Calculated properties

antipolar orthorhombic Pbca HfO2, polar-phase (111) in-plane lattice, ε∥ = -3%, this phase in its lowest-energy epitaxial orientation | r2SCAN (remark: not checked against measurements) | energy relative to the polar orthorhombic Pca2_1 film -26.3 meV per formula unit
LiF(100), reaction LiCl* → Li vacancy + LiCl(g) at a top Li atom (originally bonded to 5 F), 1.18 nm² cell | HSE06-D3(BJ)//r2SCAN+rVV10 (remark: not checked against measurements) | etch product desorption energy 3.71 eV
gaseous IrH(PF3)3⁺, doublet, cation of: hydridotris(trifluorophosphine)iridium | ωB97X-D3(BJ) | Hirshfeld spin population on each trifluorophosphine ligand 0.01
gaseous ZrF3Cl, name: chlorotrifluorozirconium | binary-encounter-Bethe (BEB) theory on Hartree-Fock orbitals with an ωB97M-V threshold (remark: not checked against measurements; Hartree-Fock's electronic state may differ from DFT's) | total electron-impact ionization cross section Q_ion(15 eV) 0.470 Å² | total electron-impact ionization cross section Q_ion(20 eV) 1.83 Å² | total electron-impact ionization cross section Q_ion(30 eV) 4.64 Å² | total electron-impact ionization cross section Q_ion(50 eV) 7.40 Å² | total electron-impact ionization cross section Q_ion(70 eV) 8.47 Å² | total electron-impact ionization cross section Q_ion(100 eV) 8.82 Å²
bare Ru(0001), reaction HfI4 → HfI3* + I* at a full inhibitor layer of butylphosphonic acid (bound by BuPO3H2 → PC4H10O3* + ½ H2; 5.7 per nm²), less one molecule per cell,, 1.57 nm² cell | optB88-vdW//r2SCAN+rVV10 (remark: not checked against measurements; includes a rearrangement of the surface; the inhibitors move aside, over an unknown barrier; the reference layer relaxed to a lower form) | ΔE_rxn (separated reactants → adsorbed products) -3.34 eV
gallium(III) nitride, Sn atom occupying a Ga lattice site (SnGa), dopant-favourable growth limit, (Δμ_Sn, Δμ_Ga) = (0, -0.27) eV with respect to the elements | r2SCAN with HSE06 band edges (remark: not checked against measurements) | defect formation energy ΔHD,q (q = +1, EF = EV) -0.35 eV | defect formation energy at mid-gap 1.26 eV
Si(100)-(2×1), with one F on each dimer atom, In atom (in C2H6In; bonded to 2 C, and to F of the surface) of reacted InMe3 (split into C2H6FIn (with F from the slab, with no bond to the surface) and CH3 (on Si)), coverage 0.85 per nm² | HSE06 ΔSCF on r2SCAN+rVV10 geometries (remark: not checked against measurements; other products may be lower) | In 3d5/2 core-level shift vs. In bonded to 3 C in gas-phase TMIn 0.72 eV
C2H4* → CH2CH* + H* on the Al-terminated RuAl(100) surface | harmonic transition-state theory on r2SCAN+rVV10//rev-vdW-DF2 (remark: the same calculation in rev-vdW-DF2 missed its lab check on barriers) | 200 °C forward rate constant, log10(k/s⁻¹) 3.0 | 300 °C forward rate constant, log10(k/s⁻¹) 4.7 | 400 °C forward rate constant, log10(k/s⁻¹) 5.9 | log10 of the backward rate constant in site⁻¹ s⁻¹ at 300 °C and unit coverages 8.2 | log10 of the probability of reaction per surface impingement from the gas at 300 °C -4.9
reaction of the F⁻ anion with Si(OH)F2–OSi(OH)3 (model compound for SiO2) that cleaves the Si–O linkage in water, 3 added explicit waters, c(etchant) = 1 mol/L, along the associative path | r2SCAN-D4/SMD//B3LYP-D4 (remark: this method missed its lab check; the change with temperature is unreliable) | log10 k (Eyring, per bond, k in s⁻¹, 80 °C, 1 M etchant) 3.6
AlN(0001) with 0.75 ML NH2 and 0.25 ML NH3 on the top-layer Al atoms, band of the less bonded N-H stretch of hydrogen-bonded NH2 bonded to Al (3 modes per cell), cell covering 1.0 square nanometres | PBEsol (remark: not checked against measurements; the slab has an unscreened polarization field) | per-cell infrared absorption intensity for light polarized normal to the surface 0.0 km/mol
γ''-NbNi3 (space group I4/mmm), r2SCAN structure | r2SCAN + Boltzmann transport with a constant relaxation time (remark: this method missed its lab check on Hall coefficients for a constant mean free path) | low-field ordinary Hall constant at 295 K for a field applied along the a direction (positive if hole-like) 0.921 ×10⁻¹⁰ m³/C | weak-field ordinary Hall constant at 295 K for a c-axis field (positive if hole-like) 3.48 ×10⁻¹⁰ m³/C | directionally averaged low-field Hall coefficient R0 at T = 295 K 1.77 ×10⁻¹⁰ m³/C
gas-phase reaction Ir(EtCp)(cod) + HF → IrF(cod) + EtCpH, cod: 1,5-cyclooctadiene | PBE0-D3(BJ) (remark: not checked against measurements; the saddle lies below the separated products; the barrier from the reactants' complex may be much higher) | HTS − ΣH(separated reactants) at 298 K, one step 95.8 kJ mol⁻¹ | activation entropy ΔS‡ at 298 K and 1 bar, elementary step, referenced to the isolated reactants -143 J/(mol K)
aqueous [PbF2(H2O)], trigonal pyramidal, singlet | B3LYP-D4/C-PCM with 12 explicit outer waters | Pb–F bond length (avg.) 2.257 Å | mean Pb–O(aqua) distance 2.402 Å | number of H-bonds donated by the solute to the outer waters 2 | nHB accepted from outer-shell waters 3
indium zinc oxide (amorphous, 1 In per 1 Zn), 13 non-hydroxyl O atoms (those within 4 Å of the defect) at interstitial H (charge +1; as a hydroxyl; nearest metals Zn at 2.4 Å, In at 2.5 Å, Zn at 2.6 Å, In at 2.7 Å and Zn at 2.7 Å) | r2SCAN (remark: not checked against measurements; a learned potential made the glass; includes a lasting rearrangement of the glass; without the cell's charged background, about 0.2 eV higher per unit of positive charge) | mean O 1s binding energy shift in the initial-state approximation, relative to the same atoms without the defect 0.04 eV
amorphous indium gallium zinc oxide with an atomic ratio of In:Ga:Zn = 4:2:3, H atom (of a hydroxyl; nearest O at 0.977 and 2.10 Å; its O has In at 2.17 Å (which has 5 O), In at 2.32 Å (6 O), In at 2.43 Å (5 O)) at an O vacancy holding two H (charge +2; as one H on metal and a hydroxyl; the missing O was bonded to 3 In; nearest metals In at 2.1 Å, In at 2.5 Å, Zn at 2.8 Å, In at 2.9 Å and Zn at 3.4 Å) | HSE06 on r2SCAN geometries (remark: such values missed their lab check, which had only other elements; a learned potential made the glass) | C_Q (e²qQ/h) of ²H 0.264 MHz | quadrupolar asymmetry parameter ηQ 0.03
Fm3̄m GaN with oxygen on 6.25% of its anion sites and charge-compensating vacancies on 2.08% of its cation sites, supercell of Ga47N45O3, σij = 0 for all components | r2SCAN+rVV10 (remark: this method missed its lab check) | energy relative to the wurtzite phase 830.2 meV per formula unit